Crystal; Space group; System; Theory; Remark; Result; lab value
scandium tantalate; P-4m2; -; PBE; -; harmonic average of the effective mass of holes over crystal directions 1.306 m₀; -
Au3Rb3Sb2; R-3m; uniaxial [0001] strain of -2.25%, laterally clamped; PBEsol+D3(BJ); -; harmonic average of the effective mass of holes over crystal directions 0.299 m₀; -
Sc2InGaS6; Cm; +2% biaxial strain in the (001) plane, other dimensions held; LDA; -; harmonic average of the effective mass of holes over crystal directions 0.651 m₀; -
fluorite titanium dioxide; -; -; LDA; -; harmonic average of the effective mass of holes over crystal directions 0.576 m₀; TiO2 (anatase, I41/amd): hole mass 0.8 m_e
BeMgTe4; P21/c; -; PBE; doubtful; harmonic average of the effective mass of holes over crystal directions 0.256 m₀; -
BiY3O4Se2; Amm2; biaxially strained by +1% in the (010) plane, cell otherwise fixed; r2SCAN+rVV10; doubtful: the k-points may have missed a band edge, or a crossing of bands; harmonic average of the effective mass of holes over crystal directions 0.732 m₀; -
AlGaSe3; Cm; -; PBE+D3(BJ); -; harmonic average of the effective mass of holes over crystal directions 0.759 m₀; -
GaInS3; C2/m; -; PBEsol; doubtful: the gap is so narrow that the bands may be inverted; harmonic average of the effective mass of holes over crystal directions 0.166 m₀; -
TiZr3O8; P4/mmm; -; r2SCAN; -; harmonic average of the effective mass of holes over crystal directions 0.639 m₀; -
HfSiC2; P3m1; -; PBEsol; -; harmonic average of the effective mass of holes over crystal directions 0.744 m₀; -
Fe3RuC4; R3; -; PBEsol; doubtful: the gap is so narrow that the bands may be inverted; harmonic average of the effective mass of holes over crystal directions 1.567 m₀; -
AlB3N4; Imm2; at 6 GPa; r2SCAN+D3(BJ)-ATM; doubtful; harmonic average of the effective mass of holes over crystal directions 1.133 m₀; -
arsenopyrite (iron arsenic sulfide); -; biaxial ε∥ = -2%, (100) plane; PBEsol; doubtful: the k-points may have missed a band edge, or a crossing of bands; harmonic average of the effective mass of holes over crystal directions 0.909 m₀; -
Al2GaInN4; Cm; biaxial ε∥ = +2%, (001) plane; PBEsol; -; "harmonic average of the effective mass of holes over crystal directions 0.545 m₀; strain energy per atom 8.876 meV atom⁻¹; average in-plane normal stress (+ tensile, − compressive) 5.966 GPa"; -
aluminum nitride; P63/mmc; -; r2SCAN; -; harmonic average of the effective mass of holes over crystal directions 1.997 m₀; -
Pb4Nb2O9; P-3m1; at 4 GPa; SCAN; -; harmonic average of the effective mass of holes over crystal directions 1.606 m₀; -
MoWTe4; P-6m2; -; PBE+SOC; -; harmonic average of the effective mass of holes over crystal directions 0.396 m₀; -
Ba2Sb2O5; P21/c; -; PBE; doubtful; harmonic average of the effective mass of holes over crystal directions 1.334 m₀; -
InAl2N3; Immm; on the lattice of GaAl2N3; PBE; -; harmonic average of the effective mass of holes over crystal directions 0.690 m₀; -
AlGa3N4; Amm2; uniaxial strain ε = +2% along [010]; PBE; -; harmonic average of the effective mass of holes over crystal directions 0.452 m₀; -
zirconium tetrachloride; P2/c; -; PBE+D3(BJ); doubtful; harmonic average of the effective mass of holes over crystal directions 1.811 m₀; -
Al4PAs3; I-42m; -; mBJ; -; harmonic average of the effective mass of holes over crystal directions 0.332 m₀; -
TaSbO5; I4mm; -; r2SCAN; doubtful; harmonic average of the effective mass of holes over crystal directions 1.486 m₀; -
TiPt2S2Se4; -; sheet; LDA; -; harmonic average of the effective mass of holes over crystal directions 0.295 m₀; -
ZrPbO2Se; P4/mmm; -; LDA; -; "harmonic average of the effective mass of holes over crystal directions 0.145 m₀; Hill-averaged shear modulus GH 57.16 GPa; VRH-averaged elastic modulus E 148.0 GPa; second-order elastic constant C11 326.6 GPa; second-order elastic constant C12 112.2 GPa"; -
NbPb2ScO6; P4/mmm; -; PBEsol; doubtful; harmonic average of the effective mass of holes over crystal directions 0.441 m₀; -
YAlN2; P-4m2; -; WC; -; harmonic average of the effective mass of holes over crystal directions 1.145 m₀; -
SnSi5C6; P3m1; biaxial ε∥ = -1.5%, (0001) plane; PBE; -; "harmonic average of the effective mass of holes over crystal directions 0.610 m₀; strain energy per atom 8.448 meV atom⁻¹; average in-plane normal stress (+ tensile, − compressive) -8.022 GPa"; -
ZnPbSSe; R3m; keeping the CdZnSSe lattice; vdW-DF-cx; -; harmonic average of the effective mass of holes over crystal directions 0.466 m₀; -
Zr2HfGeO8; P-4m2; at p = 5 GPa; PBE; -; harmonic average of the effective mass of holes over crystal directions 1.370 m₀; -
LiAlO2; P41212; -; LDA; -; harmonic average of the effective mass of holes over crystal directions 2.502 m₀; -
GeSi2; Cm; uniaxial strain ε = +1.5% along [001]; LDA; -; harmonic average of the effective mass of holes over crystal directions 0.167 m₀; -